Simulation summary

Compound; Space group; Functional; Result
ordered VW0.5Mo2.5; #139; r2SCAN meta-GGA; "mean Bader basin volume (V) 10.8 Å³; mean Bader basin volume (W) 17.0 Å³; mean Bader basin volume (Mo) 16.4 Å³"
Ba2Co9O14; R-3; HSE06 hybrid DFT; theoretical band gap 3.23 eV
La5AuAl19; #107; r2SCAN meta-GGA; states at Fermi level with spin-orbit coupling 0.51 per eV per atom
Ti3NbGe2C2; #156; r2SCAN meta-GGA; "interband ε2 (0.5 eV) 39; interband ε2 (0.75 eV) 35; interband ε2 (1 eV) 34; interband ε2 (1.25 eV) 24; interband ε2 (1.5 eV) 20; interband ε2 (2 eV) 16"
CaB4; #127; r2SCAN meta-GGA; "interband ε2 (0.5 eV) 1.5; interband ε2 (0.75 eV) 6.1; interband ε2 (1 eV) 5.9; interband ε2 (1.25 eV) 6.1; interband ε2 (1.5 eV) 6.6; interband ε2 (2 eV) 6.2"
Cr3BO6; #62; r²SCAN+U; "gap slope with pressure 14.2 meV/GPa; theoretical gap slope with log volume -3.12 eV; theoretical least direct gap slope with log volume -3.11 eV; log moment slope with log volume 0.22; hydrostatic bulk modulus 219 GPa"
Na2CeUCl8; #10; r²SCAN+U; "other spins edge below the valence band top 2.91 eV; other spins edge above the conduction band bottom 0.86 eV"
Y6Ge2SbS3; #12; r2SCAN meta-GGA; volume 24.3 Å³/atom